product complex of the gas-phase ligand exchange Pt(MeCp)(CH3)3 + AlI3 → Pt(MeCp)(CH3)2I + Al(CH3)I2, singlet state by ωB97M-V//ωB97X-D3(BJ) (remark: not checked against measurements) → H − H(separated reactants) at 298 K -90.1 kJ mol⁻¹
SiH2 adsorbed on hydroxylated m-HfO2(-111), 2.3 terminal + 2.3 bridging OH nm⁻², molecular adsorbate, areal density 0.76 nm⁻² by ωB97M-V//r2SCAN+rVV10 (remark: not checked against measurements) → binding energy to the surface (negative if bound) -2.44 eV
the gas-phase reaction SiH2(NMe2)2 → SiH(NMe2) + HNMe2 by ωB97M(2)//PBE0-D3(BJ) (remark: not checked against measurements) → enthalpy change of the reaction at 298 K 206.2 kJ mol⁻¹
bixbyite In2O3(111) with 3.4 bridging OH nm⁻², after F substitution of 3.4 OH nm⁻², reaction OH(surface) + HF(g) → F(surface) + H2O(g), surface unit cell of 1.78 nm² by RPBE//r2SCAN+rVV10 (remark: not checked against measurements) → mean energy of reaction for building up this coverage from zero -0.37 eV, mean reaction energy between 2.3 nm⁻² and this coverage -0.24 eV
Ru→Al substitution (Ru in place of Al) at the Σ3 (112)[1-10] symmetric tilt GB in CsCl-structure IrAl, Γ = 1/0.88 atoms/nm² by RPBE (remark: not checked against measurements) → solute-induced change in the work of separation per solute atom in the Rice-Wang model, lowest-energy site on either fracture surface (negative = embrittling) 0.22 eV
gas-phase dissociative ionization e⁻ + GeMe3(OtBu) → GeMe3 + OtBu⁺ (rearranged) + 2 e⁻ by ωB97M-V//ωB97X-D3(BJ) (remark: not checked against measurements) → thermochemical reaction threshold ΔE(0 K) 9.84 eV
amorphous SiO2 with 4.1 OH per 100 Å² of surface, reaction Ru(tmm)(CO)3 → Ru(tmm)(CO)2* + CO (Ru(tmm)(CO)3 = tricarbonyl(trimethylenemethane)ruthenium) at a full inhibitor layer of methanesulfonic acid (bound by MeSO3H + OH* → CH3SO3* + H2O; 3.4 per nm²), 10 Pa gas pressure, 1.45 nm² cell by transition-state theory on HSE06-D3(BJ)//r2SCAN+rVV10 (remark: not checked against measurements; from a constrained structure, not a true saddle; one patch of a glass that a learned potential made; the constraint may raise the top; the slab has a lower form; with estimated vibrations) → log10 of the net turnover frequency in s⁻¹ at 150 °C, neglecting competing reactions -33.8, log10 of the net turnover frequency in s⁻¹ at 250 °C, neglecting competing reactions -27.7, log10 of the net turnover frequency in s⁻¹ at 350 °C, neglecting competing reactions -23.5
amorphous InGaZnO4, O atom (neighbours In at 2.08 Å (which has 5 O), In at 2.11 Å (5 O), In at 2.14 Å (6 O)), defect-free, quenched sample 4, 1 eV broadening, energy scale calibrated to ZnO's measured peak by r2SCAN with half a core hole (remark: such values missed their lab check; a learned potential made the glass) → O K-edge onset energy (σ = 0.25 Mb) 531.03 eV, E_centroid (O K-edge XAS, 528–548 eV) 538.14 eV, photon energy of the 1st of 2 absorption maxima at the oxygen K edge 533.0 eV, E_peak (O K-edge XAS, 2nd of 2 peaks) 536.8 eV
CoAl (Pm-3m), free-standing 0.8 nm thick (110) film, 4 atomic layers, with 8.9 F atoms/nm² adsorbed in an ordered layer on the top face by PBEsol → z(F) − z(highest film atom) 1.21 Å, shortest F(ads)–Al interatomic distance 1.98 Å, shortest F(ads)–Co interatomic distance 2.09 Å
clean (0001) face of Al2O3 in the alpha phase, C atom (bonded to H, C and S; C-C 1.36 Å, C-S 1.71 Å) of intact adsorbed thiophene, θ = 0.73 nm⁻² by r2SCAN+rVV10 → bonded C–H distance 1.08 Å, height z (z = 0 at the top heavy atom of the adsorbate-free surface) 3.1 Å
on-top (AbA AbA) configuration of parallel double-layer WSe2, layers pressed together at 0.5 GPa, registry given from bottom to top, anions as capital letters by optB86b-vdW (remark: not checked against measurements; sensitive to the choice of valence shells) → enthalpy relative to AbA BcB stacking 88.69 meV per unit cell, d_int (distance between the layers' facing atomic planes) 3.720 Å
R3m InGaZnO4 with 25% of the In atoms replaced by Nb (3.1×10²¹ cm⁻³), crystal with Ga and Zn in separate layers, periodic array of neutral dopants, at the undoped r2SCAN lattice, site symmetry 3m, no spin-orbit coupling by r²SCAN (remark: the same calculation in HSE06 missed its lab check; another form is close in energy, and other methods may prefer it; the band is ill-defined, so it's taken as rigid; dopant states pin the Fermi level, so the carrier count is an estimate) → E_F − E_VBM 3.206 eV, blue shift of the absorption edge 1.461 eV
Nb (single atom) / free-standing 1L h-BN with divacancy, at the highest point of the minimum-energy path through the sheet by r2SCAN+rVV10 → absolute out-of-plane displacement from the sheet mid-plane 0.00 Å, Nb Bader charge 1.56 e, Hirshfeld atomic spin moment, Nb 0.82 μB, total spin magnetic moment 1 μB, shortest Nb–N distance d_min 1.95 Å, shortest Nb–B distance d_min 2.21 Å
4H-SiC (P63mc), P on Si's site next to interstitial C, 4H polytype, charge 0, Cs symmetry, local vibrational mode: the highest of 4, mainly a stretch of C-C by r²SCAN → harmonic vibrational wavenumber 1469 1/cm, harmonic wavenumber ν̃ with the defect's carbon-12 atom replaced by carbon-13 1435 1/cm, harmonic wavenumber for ¹²C → ¹³C substitution at a site 1.40 Å from the C atom of the defect 1449 1/cm
amorphous In-Ga-Zn-O (In:Ga:Zn = 2:1:1), O atom (neighbours In at 2.05 Å (which has 5 O), Ga at 2.07 Å (5 O), In at 2.24 Å (6 O), In at 2.31 Å (5 O)), pristine, quenched model 1, 1 eV broadening, energies calibrated against the measured ZnO peak by r2SCAN with half a core hole (remark: such values missed their lab check; a learned potential made the glass) → O K-edge onset energy (σ = 0.25 Mb) 531.32 eV, E_centroid (O K-edge XAS, 528–548 eV) 538.64 eV, photon energy of the 1st of 3 absorption maxima at the oxygen K edge 533.8 eV, E_peak (O K-edge XAS, 2nd of 3 peaks) 540.7 eV, photon energy at the 3rd of 3 O K-edge absorption maxima 546.3 eV
ruthenium monoaluminide (RuAl) (Pm-3m), freestanding 1.12-nm-thick (111)-oriented thin film, 13 atomic planes thick, aluminum outermost on each side by PBEsol on rescaled r2SCAN geometries (remark: not checked against measurements) → energy ΔE above the bulk crystal at T = 0 K with Al metal as the reservoir for atoms in excess of stoichiometry 0.308 eV atom⁻¹, E_excess/A_nominal at 0 K (surplus atoms vs. metallic Al) 2.09 J m-2
gaseous Cu(SiClF2) by ωB97X-D3(BJ) → dipole moment 5.67 D
perfect crystal of bcc Mo, smallest cell, too small to slip, elongated along the normal to (321) at 0 K without lateral cell relaxation or shear, tensile stress counted positive by PBEsol → normal stress at 18% strain 40.5 GPa, normal stress at 21% strain 42.6 GPa, normal stress at 24% strain 44.0 GPa, normal stress at 27% strain 44.9 GPa, normal stress at 30% strain 45.4 GPa, normal stress at 33% strain 45.6 GPa
Nb–Sn pair (neutral atoms, isolated), energetically most favorable electronic state identified by scalar-relativistic r2SCAN → energy of the second-lowest electron configuration found relative to the lowest at r = 0.8 Å 0.11 eV, energy of the second-lowest electron configuration found relative to the lowest at r = 0.9 Å 0.19 eV, energy of the second-lowest electron configuration found relative to the lowest at r = 1 Å 0.02 eV, energy of the second-lowest electron configuration found relative to the lowest at r = 1.1 Å 0.52 eV, energy of the second-lowest electron configuration found relative to the lowest at r = 1.2 Å 0.69 eV, energy of the second-lowest electron configuration found relative to the lowest at r = 1.3 Å 0.05 eV
ordered Ga0.125Al0.875N (Cm), iron dopant on a gallium site, chemically ordered alloy by HSE06 (remark: less sure for a partly filled d or f shell; the host's gap may be too narrow; this method missed its lab check) → charge-state transition level (+/0) referenced to the VBM 0.35 eV, charge-state transition level (+/0) under the CBM 4.88 eV, charge-state transition level (0/-) referenced to the VBM 3.29 eV, charge-state transition level (0/-) under the CBM 1.94 eV
one Mo atom on free-standing monolayer 1H-WSe2 with two neighbouring empty Se columns by RPBE on r2SCAN+rVV10 geometries (remark: the same calculation in r2SCAN+rVV10 missed its lab check) → −ΔE_ads at the most stable site, relative to the free atom 4.06 eV, transition-state energy relative to the isolated atom, for passage through the sheet -2.74 eV, energy at the most stable site relative to an adatom on the pristine sheet -3.81 eV, saddle-point energy for permeation through the sheet, relative to an adatom on the pristine sheet -2.49 eV
initially clean Cu(111) after adsorption of 6.1 I atoms per nm², reaction HI(g) → I(surface) + 1/2 H2(g), surface unit cell of 0.66 nm² by RPBE//r2SCAN+rVV10 (remark: r2SCAN+rVV10 missed its lab check) → mean energy of reaction for building up this coverage from zero -1.07 eV
zinc-blende gallium(III) arsenide (F-43m), interstitial lithium diffusion, path: the lowest for long-range travel, charge +1 by r²SCAN (remark: a rival form or path lies close; this method missed its lab check) → migration volume (positive if pressure raises the barrier) 2.4 Å^3, slope of migration energy vs. tensile biaxial strain in the (001) plane -12 meV/%, smallest signed change in migration barrier per unit tensile strain over all orientations, uniaxial stress along [110] -15 meV/%, max. dE_m/dε over orientations (uniaxial stress ∥ [110], tensile ε > 0) 2 meV/%
gas-phase oxidative addition of Si2H6 to [Ir(acac)(cod)] to give [Ir(SiH3)2(acac)(cod)], acac: acetylacetonate, cod: 1,5-cyclooctadiene by ωB97M-V//ωB97X-D3(BJ) (remark: this method missed its lab check on transition metals' reaction enthalpies) → ΔH of reaction at 298 K -89.2 kJ mol⁻¹, ΔG_rxn (100 °C, 1 bar) -23.2 kJ mol⁻¹, ΔG_rxn (200 °C, 1 bar) -5.3 kJ mol⁻¹, ΔG_rxn (300 °C, 1 bar) 12.4 kJ mol⁻¹, ΔG_rxn (400 °C, 1 bar) 29.9 kJ mol⁻¹
formation of PtH(SiH3)Cl2(CO) from PtCl2(CO) and SiH4 by gas-phase oxidative addition by PBE0-D3(BJ)//ωB97X-D3(BJ) (remark: the same calculation in ωB97M-V missed its lab check on activation energies; part of the path wasn't followed, so the barrier may be higher) → TS enthalpy at 298 K relative to separated reactants (singlet pathway, step 2 of 2) -94.4 kJ mol⁻¹
GaN (wurtzite), La content 33.3% of cation sites, (0001) film, biaxial strain ε = -2%, one Ga32La16N48 quasirandom cell, no domain walls by r2SCAN+rVV10 (remark: this method missed its lab check; functionals disagree widely) → clamped-film piezoelectric coefficient d33,f along the film normal 1.13 pm/V
SiO2 on diamond(111), C atom (bonded to 1 O at 1.42 Å and 3 C at 1.54 to 1.55 Å; 0.7 Å into the diamond from the interface) in a stack by r2SCAN ΔSCF on HSE06 geometries (remark: atoms' shifts narrowly missed their lab check; one small model of the interface) → core-level C 1s binding-energy shift (relative to the mean line inside the diamond) 1.40 eV
CHC(O)O on the (111) surface of rhodium by rev-vdW-DF2 → shortest adsorbate-to-substrate C–Rh bond distance 2.04 Å, shortest adsorbate-to-substrate O–Rh bond distance 2.00 Å, carbon–hydrogen bond length in the adsorbate 1.11 Å, internal C-C bond length of the adsorbate 1.51 Å, longest carbon-oxygen bond length in the adsorbate 1.33 Å
gaseous InCl2(OSiH3), name: dichloro(siloxo)indium by CCSD(T)//ωB97X-D3(BJ) (remark: not checked against measurements) → vertical ionisation energy (VIE) 11.27 eV, vertical electron affinity 1.07 eV, adiabatic electron affinity (AEA) 2.38 eV, vertical photodetachment energy of the anion 3.52 eV
the reaction Si2H6* → 2 SiH3* on Si-terminated tetragonal MoSi2(112) precovered with 12.1 O per nm², 1.24 nm² cell by rev-vdW-DF2 (remark: this method missed its lab check on clean surfaces' barriers; the surface itself rearranges; the layer has a lower arrangement that the search missed; the layer rearranges into a lower form than its reference; may include a further rebuilding of the surface; only an estimate, as no saddle converged) → energy barrier for the surface reaction from the adsorbed initial state 2.11 eV, transition-state energy relative to the separately adsorbed products 2.00 eV
gas-phase ion-pair formation e⁻ + ZnH(OEt) → ZnH⁻ + OEt⁺ (rearranged) + e⁻ by ωB97M-V//ωB97X-D3(BJ) (remark: not checked against measurements) → thermochemical reaction threshold ΔE(0 K) 9.11 eV
Si2N2O (Cmc21), N on O's site next to a vacancy of O, charge +2, spin 1/2, about Cs symmetry, nucleus: Si with 1 O at 1.62 Å and 3 N at 1.72 to 1.73 Å, 3.22 Å from the atom with the most spin, mean of 2 alike by DD-PBE0 on HSE06 geometries → N↑ − N↓ in the atom's Voronoi cell 0.000 electrons